With rev-vdW-DF2//r2SCAN+rVV10, we obtain for the removal of one surface atom as H2O(g) on initially bare bixbyite In2O3(111), after adsorbing 6.8 HCl per nm² (1.78 nm² cell) (remark: not checked against measurements; a rebuilt layer, which a real surface needn't reach; an upper bound) an E_rem, lowest value among the sites found, any ligands sourced from the surface of 1.24 eV.
Calculations on the removal of one surface atom as AsF3(g) on initially bare GaAs(110), after adsorbing 8.9 F per nm² (1.35 nm² cell) with rev-vdW-DF2//r2SCAN+rVV10 (remark: not checked against measurements; a rebuilt layer, which a real surface needn't reach; an upper bound) yield an E_rem, lowest value among the sites found, any ligands sourced from the surface of 2.95 eV.
Calculations on the removal of one surface atom as GeH2Cl(g) on HCl/Ge(100) at a coverage of 6.3 HCl per nm², starting from the clean p(2×2) buckled-dimer surface (1.28 nm² cell) with RPBE//r2SCAN+rVV10 (remark: not checked against measurements; a rebuilt layer, which a real surface needn't reach; an upper bound) yield an E_rem, lowest value among the sites found, any ligands sourced from the surface of 2.03 eV.
Calculations on the removal of one surface atom as In(g) on clean InP(110) surface after uptake of 4.1 N atoms/nm² (1.47 nm² cell) with rev-vdW-DF2//r2SCAN+rVV10 (remark: not checked against measurements; a rebuilt layer, which a real surface needn't reach; an upper bound) yield an E_rem, lowest value among the sites found, any ligands sourced from the surface of 3.57 eV.
Calculations on the removal of one surface atom as SiO(g) on O-covered buckled-dimer Si0.5Ge0.5(100)-p(2×2) (3.3 O per nm², starting from the bare surface) (1.23 nm² cell) with RPBE//r2SCAN+rVV10 (remark: not checked against measurements; a rebuilt layer, which a real surface needn't reach; an upper bound; one random arrangement of the alloy) yield an E_rem, lowest value among the sites found, any ligands sourced from the surface of 2.35 eV.
With rev-vdW-DF2//r2SCAN+rVV10, we obtain for the removal of one surface atom as AlO(g) on clean NiAl(110) surface after uptake of 26.0 O atoms/nm² (0.92 nm² cell) (remark: not checked against measurements; a rebuilt layer, which a real surface needn't reach; an upper bound; its electronic state is in doubt) an E_rem, lowest value among the sites found, any ligands sourced from the surface of 7.79 eV.
With r2SCAN+rVV10, we obtain for the removal of one surface atom as SiS(g) on initially bare NiSi(010) surface (Pnma, shortest axis b) at an adsorbed S coverage of 0.9 nm⁻² (1.13 nm² cell) (remark: not checked against measurements; a rebuilt layer, which a real surface needn't reach; an upper bound; the starting surface has a lower form) an E_rem, lowest value among the sites found, any ligands sourced from the surface of 4.75 eV.
Calculations on the removal of one surface atom as Mo(g) on Mo(211) slab, initially bare, with S surface coverage of 1.0 atoms per square nanometre (0.97 nm² cell) with r2SCAN+rVV10 (remark: not checked against measurements; an upper bound; its electronic state is in doubt; r2SCAN+rVV10's magnetism here may be an artefact) yield an E_rem, lowest value among the sites found, any ligands sourced from the surface of 6.90 eV.
Calculations on the removal of one surface atom as SiF4(g) on rearranged form of bare β-Si3N4(0001), after adsorbing 6.0 HF per nm² (1.50 nm² cell) with rev-vdW-DF2//r2SCAN+rVV10 (remark: not checked against measurements; a rebuilt layer, which a real surface needn't reach; an upper bound) yield an E_rem, lowest value among the sites found, any ligands sourced from the surface of 8.10 eV.
Calculations on the removal of one surface atom as CF(g) on initially bare diamond(100), with symmetric dimers (2×1), after adsorbing 7.9 HF per nm² (1.01 nm² cell) with r2SCAN+rVV10 (remark: not checked against measurements; an upper bound; r2SCAN+rVV10's magnetism here may be an artefact) yield an E_rem, lowest value among the sites found, any ligands sourced from the surface of 9.17 eV.
With RPBE//r2SCAN+rVV10, we obtain for the removal of one surface atom as NF3(g) on initially bare ZrN(100), after replacing 9.5 N per nm² by 3 F each (0.84 nm² cell) (remark: not checked against measurements; a rebuilt layer, which a real surface needn't reach; an upper bound; its electronic state is in doubt) an E_rem, lowest value among the sites found, any ligands sourced from the surface of 15.01 eV.
Calculations on the removal of one surface atom as MgCl2(g) on clean (100) surface of MgO following HCl adsorption to a coverage of 8.5 molecules/nm² (1.41 nm² cell) with r2SCAN+rVV10 (remark: not checked against measurements; a rebuilt layer, which a real surface needn't reach; an upper bound) yield an E_rem, lowest value among the sites found, any ligands sourced from the surface of 3.16 eV.
Calculations on the removal of one surface atom as SiF2(g) on Si(111) slab with F surface coverage of 1.3 atoms per square nanometre, built from the bare (2×2) surface with adatoms and rest atoms (1.53 nm² cell) with HSE06//r2SCAN+rVV10 (remark: not checked against measurements; an upper bound) yield an E_rem, lowest value among the sites found, any ligands sourced from the surface of 3.62 eV.
Calculations on the removal of one surface atom as RhI3(g) on Rh(100) slab, initially bare, with I surface coverage of 3.5 atoms per square nanometre (1.15 nm² cell) with r2SCAN+rVV10 (remark: not checked against measurements; an upper bound; its electronic state is in doubt; r2SCAN+rVV10's magnetism here may be an artefact) yield an E_rem, lowest value among the sites found, any ligands sourced from the surface of 10.63 eV.
Calculations on the removal of one surface atom as TiF4(g) on fluorinated anatase TiO2 (101) surface bearing 5.2 terminal F/nm² and 5.2 bridging F/nm², after 5.2 O/nm² were each substituted by 2 F (1.16 nm² cell) with RPBE//r2SCAN+rVV10 (remark: not checked against measurements; a rebuilt layer, which a real surface needn't reach; an upper bound) yield an E_rem, lowest value among the sites found, any ligands sourced from the surface of 1.35 eV.
Calculations on the removal of one surface atom as H2O(g) on α-quartz SiO2(10-10) with 7.6 vicinal silanols per nm², after adsorbing 4.6 HF per nm² (1.31 nm² cell) with RPBE//r2SCAN+rVV10 (remark: not checked against measurements; an upper bound) yield an E_rem, lowest value among the sites found, any ligands sourced from the surface of 0.48 eV.
With r2SCAN+rVV10, we obtain for the removal of one surface atom as WO2Cl2(g) on pristine monoclinic WO3(001) slab after adding 1.8 HCl per nm² as adsorbate (1.08 nm² cell) (remark: not checked against measurements; an upper bound) an E_rem, lowest value among the sites found, any ligands sourced from the surface of 4.45 eV.
Calculations on the removal of one surface atom as AuH(g) on initially bare Au(100), after adsorbing 11.9 H per nm² (1.34 nm² cell) with RPBE//r2SCAN+rVV10 (remark: not checked against measurements; an upper bound) yield an E_rem, lowest value among the sites found, any ligands sourced from the surface of 1.26 eV.
Calculations on the removal of one surface atom as SiF(g) on 4H-SiC(11-20) dosed from the pristine state to 7.5 adsorbed HF per nm² (1.07 nm² cell) with RPBE//r2SCAN+rVV10 (remark: not checked against measurements; an upper bound) yield an E_rem, lowest value among the sites found, any ligands sourced from the surface of 7.77 eV.
With rev-vdW-DF2//r2SCAN+rVV10, we obtain for the removal of one surface atom as NO(g) on initially bare NbN(100), after replacing 10.3 N per nm² by O (0.78 nm² cell) (remark: not checked against measurements; a rebuilt layer, which a real surface needn't reach; an upper bound; r2SCAN+rVV10's magnetism here may be an artefact) an E_rem, lowest value among the sites found, any ligands sourced from the surface of 9.43 eV.
With HSE06//r2SCAN+rVV10, we obtain for the removal of one surface atom as H2O(g) on HBr-adsorbed a-Al2O3 (9.9 HBr/nm², initially bare surface) (1.11 nm² cell) (remark: not checked against measurements; a rebuilt layer, which a real surface needn't reach; an upper bound; one patch of a glass that a learned potential made) an E_rem, lowest value among the sites found, any ligands sourced from the surface of 1.71 eV.
With rev-vdW-DF2//r2SCAN+rVV10, we obtain for the removal of one surface atom as H2O(g) on clean (111) surface of Cu2O following HCl adsorption to a coverage of 4.8 molecules/nm² (1.24 nm² cell) (remark: not checked against measurements; a rebuilt layer, which a real surface needn't reach; an upper bound) an E_rem, lowest value among the sites found, any ligands sourced from the surface of 0.79 eV.
With RPBE//r2SCAN+rVV10, we obtain for the removal of one surface atom as HfF4(g) on HfO2 (001) facet (monoclinic, aminated, bridging NH2 density 3.8 nm⁻², bridging OH density 3.8 nm⁻²) after an areal HF uptake of 7.6 nm⁻² (1.05 nm² cell) (remark: not checked against measurements; a rebuilt layer, which a real surface needn't reach; an upper bound; the starting surface has a lower form) an E_rem, lowest value among the sites found, any ligands sourced from the surface of 2.50 eV.
With r2SCAN+rVV10, we obtain for the removal of one surface atom as GaBr3(g) on initially bare GaN(10-10), after adsorbing 3.0 HBr per nm² (0.99 nm² cell) (remark: not checked against measurements; an upper bound) an E_rem, lowest value among the sites found, any ligands sourced from the surface of 8.44 eV.
Calculations on the removal of one surface atom as TiCl4(g) on initially clean TiO2-terminated tetragonal SrTiO3(001) slab with 7.4 HCl per square nanometre adsorbed (1.21 nm² cell) with r2SCAN+rVV10 (remark: not checked against measurements; a rebuilt layer, which a real surface needn't reach; an upper bound) yield an E_rem, lowest value among the sites found, any ligands sourced from the surface of 5.42 eV.
Calculations on the removal of one surface atom as SnBr4(g) on surface formed by adsorbing HBr on bare rutile SnO2(110) at an areal density of 7.0 nm⁻² (1.29 nm² cell) with HSE06//r2SCAN+rVV10 (remark: not checked against measurements; a rebuilt layer, which a real surface needn't reach; an upper bound; sensitive to the slab's thickness) yield an E_rem, lowest value among the sites found, any ligands sourced from the surface of 1.53 eV.
With r2SCAN+rVV10, we obtain for the removal of one surface atom as Nb(g) on Nb(110) slab, initially bare, with H surface coverage of 6.5 atoms per square nanometre (0.92 nm² cell) (remark: not checked against measurements; an upper bound) an E_rem, lowest value among the sites found, any ligands sourced from the surface of 8.20 eV.
With r2SCAN+rVV10, we obtain for the removal of one surface atom as Ag(g) on Ag(111) slab, initially bare, with S surface coverage of 10.4 atoms per square nanometre (0.86 nm² cell) (remark: not checked against measurements; a rebuilt layer, which a real surface needn't reach; an upper bound) an E_rem, lowest value among the sites found, any ligands sourced from the surface of 3.42 eV.